Computed values

Calculations on CuAu-I ordered InGaAs2 (space group P-4m2) with PET-MAD-S 1.6 (machine-learned potential) yield a mean atomic volume of 25.6 A^3/atom.